Compound; Space group; System; lab value; Theory; Remark; Result
PbTiO₃; Pbam; -; PbTiO3 (P4mm): density 7.9 g/cm³ (single crystal); r²SCANh; -; "theoretical Eg^dir 2.70 eV; density ρ 8.24 g/cm³"
V₇SbO₂₀; P1; -; -; r²SCAN+rVV10; without LO-TO splitting; highest optical phonon frequency at Γ 1076 1/cm
Be₂PF; R-3m; element: P; -; r²SCAN-L; -; "mean σ_iso(³¹P) 745 ppm; site-to-site spread in the nuclear shielding of phosphorus-31 0 ppm"
Mn2CrO6; P42/mnm; -; -; r²SCAN+U; -; "shear elastic modulus 125 GPa; Young's modulus 321 GPa"
K₃BaMn₆Ga₂As₈(10-11) slab; P-3m1; -; -; r2SCAN; -; γ_surf 0.80 J m⁻²
PdS₂; C2/c; temperature: 600, bands: hse06, carriers: electrons, doping: 19; -; AMSET without the carriers' screening of phonons (r²SCAN's bands fitted to HSE06's, with spin-orbit coupling); -; "relative contribution of polar optical phonons to electron scattering in the pure crystal at 600 K 83 %; inverse electron lifetime due to polar phonons in the impurity-free crystal at 600 K 9.7 per ps; Seebeck coefficient calculated with AMSET at 600 K and an electron concentration of 10¹⁹ cm⁻³ -351 uV/K"
Nd9Th; R-3m; -; -; r²SCAN+rVV10; -; "density ρ 7.30 g/cm³; formation energy with respect to competing phases 8 meV per atom; Fermi-level density of states 1.06 per eV per atom"
Na2Co2PtTe6; P-31m; -; -; r2SCAN; -; "shear elastic modulus 23 GPa; Young's modulus 57 GPa"
Cs₂TlCuGeTe₄; P2₁2₁2₁; -; -; HSE06; -; theoretical band gap 1.22 eV
FeOsSi₄; Cmce; -; -; r2SCAN; -; net magnetization 0.00 Bohr magnetons per atom
Re₇Ir; P-6m2; wavelength: 633, thickness: 10; -; r²SCAN, for the best-conducting or the mean polarisation; above a zero of ε1 at 2.25 eV that is too damped to count; energy of the lowest-lying plasmon mode for the most conducting or the mean polarization 14.22 eV
CaGa₂AlON₃; R3m; -; -; r2SCAN; -; average volume per atom 11.8 Å^3/atom
OsAs₄; P2₁/c; -; -; r²SCAN+rVV10; -; formation energy from the elements -0.09 eV per atom
WRe; P4/nmm; (114) surface; -; r2SCAN; -; electron work function 4.56 eV
HgGe₅Si₂SbAs; Imm2; -; -; Meep, on r²SCAN; -; "ER of the wire-grid polarizer (WGP) at 365 nm 54.7 dB; 365 nm transmittance as a wire-grid polarizer 58 %"
Ca₃Bi₂Te₆; R-3m; -; -; r²SCAN+rVV10; -; net magnetization 0.00 Bohr magnetons per atom